Computed values

At the LDA (VWN) level, trigonal intermetallic SrLaAg₂Bi₂ (space group P3̄m1, #164) shows a density of states within about 0.2 eV of the Fermi level of 0.431 states/eV per atom.